r2SCAN+rVV10 gives wurtzite-structure AlN containing 4.17 at.% beryllium and 4.17 at.% titanium relative to total cations (cell and ions relaxed to zero stress, single Al₄₄Be₂Ti₂N₄₈ SQS cell) (remark: this method missed its lab check) an electromechanical coupling kt² of 7.0 %. DFT-LDA predicts that wurtzite ZnS containing 8.33 at.% cadmium relative to total cations (cell and ions relaxed to zero stress, single Zn₄₄Cd₄S₄₈ SQS cell) (remark: not checked against measurements) has an electromechanical coupling kt² of 0.4 %. r2SCAN meta-GGA predicts that wurtzite ZnS containing 41.7 at.% cadmium relative to total cations (cell and ions relaxed to zero stress, single Zn₂₈Cd₂₀S₄₈ SQS cell) (remark: not checked against measurements) has an electromechanical coupling kt² of 0.9 %. HSE06 hybrid DFT gives wurtzite ZnO with Y on 4.17% of the cation sites and compensating vacancies on 2.08% of the cation sites (stress-free, one quasi-random Zn45Y2O48 cell) (remark: not checked against measurements) an electromechanical coupling kt² of 8.3 %. DFT (PBEsol) predicts that S-doped wurtzite ZnO (8.33% anion substitution) (Zn₄₈O₄₄S₄ supercell, zero stress) (remark: not checked against measurements) has an electromechanical coupling kt² of 6.4 %. DFT-LDA predicts that wurtzite-structure Al₀.₆₇Sc₀.₃₃N containing 4.17 at.% calcium and 4.17 at.% hafnium relative to total cations (cell and ions relaxed to zero stress, single Al₂₈Sc₁₆Hf₂Ca₂N₄₈ SQS cell) (remark: the same calculation in r2SCAN+rVV10 missed its lab check) has an electromechanical coupling kt² of 29.7 %. DFT-LDA gives wurtzite-structure Al₀.₆₇Sc₀.₃₃N containing 2.08 at.% magnesium and 2.08 at.% silicon relative to total cations (cell and ions relaxed to zero stress, single Al₃₀Sc₁₆SiMgN₄₈ SQS cell) (remark: the same calculation in r2SCAN+rVV10 missed its lab check) an electromechanical coupling kt² of 26.2 %. r2SCAN+rVV10 gives wurtzite-structure ZnO containing 8.33 at.% sodium and 8.33 at.% scandium relative to total cations (cell and ions relaxed to zero stress, single Zn₄₀Na₄Sc₄O₄₈ SQS cell) (remark: not checked against measurements) an electromechanical coupling kt² of 13.2 %.